## Rh(CH2CHCHCH2)Cp adsorbed on Rh(111) precovered with 7.6 CO per nm², 1.57 nm² cell
rev-vdW-DF2 results
remark: this method missed its lab check on clean surfaces
formation energy (against Rh(CH2CHCHCH2)Cp(g)): -2.52 eV
ΔΔE_ads vs. clean surface (positive = weaker binding): 0.32 eV

## CH₃CH(CH₃)C(CH₃)CH₃ adsorbed on the Al/Ru termination of RuAl(110)
optB88-vdW//rev-vdW-DF2 results
remark: the same calculation in rev-vdW-DF2 missed its lab check; some starts fell apart, so it may be short-lived
formation energy ΔEf with respect to gaseous CH₄ and H₂: 3.32 eV

## Hf(NH₃)I₄ adsorbed on the Hf/N termination of HfN(100)
r2SCAN+rVV10//rev-vdW-DF2 results
remark: the same calculation in rev-vdW-DF2 missed its lab check
formation energy relative to Hf(s), HI(g), NH₃(g) and H₂(g): -11.93 eV

## H interstitial in amorphous SnO₂, mean over sites, Fermi level at the conduction band minimum, against ½H2
DD-PBE0 results
remark: a learned potential made the glass; not checked against measurements; some of its traps are shallow in r2SCAN, and may ionise in a larger cell
energy of formation for charge state -1: -0.13 eV